Computed values

H/Si(001)-(2×1), H-covered everywhere but the reaction site, reaction Si2H6(g) → SiH3* + SiH3* (dissociative adsorption) at neighbouring atoms of two dimers in one row (bare Ge and bare Ge), 2.36 nm² surface cell by r2SCAN+rVV10 -> zero-point vibrational energy (ZPVE) correction to the barrier height, measured from the adsorbed state 0.00 eV, zero-point vibrational energy (ZPVE) correction to the TS energy, relative to the separated reactants 0.03 eV, zero-point correction to E_ads before reaction 0.02 eV, ZPE contribution to the overall reaction energy, from the separated reactants to the product 0.05 eV
otherwise clean Si(001)-2×1, reaction In(CH3)2* → InCH3* + CH3* (decomposition of an adsorbed fragment; the group's CH3 moves to a surface Si atom that is three or more bonds from its site, and its In atom bonds to a surface Si atom that is two bonds from its site) at the two atoms of one dimer (Si-In(CH3)2 and Si-CH3), 2.36 nm² cell by r2SCAN+rVV10 (remark: the surface rearranged as it relaxed) -> change in activation barrier due to zero-point energy -0.02 eV
SiO2(101) surface (α-cristobalite) bearing 4.9 OH/nm² as single silanols, reaction O-MoCl4* + H2 → O-MoHCl3* + HCl (co-reactant's ligand exchange; following O-H* + MoCl5 → O-MoCl4* + HCl; the grafted Mo is bonded to one O of the surface), 1.63 nm² surface cell by r2SCAN+rVV10 -> zero-point vibrational energy (ZPVE) correction to the barrier height, measured from the adsorbed state 0.06 eV, zero-point vibrational energy (ZPVE) correction to the TS energy, relative to the separated reactants 0.12 eV, zero-point correction to E_ads before reaction 0.05 eV, ZPE correction to the reaction energy, separated reactants → separated products 0.08 eV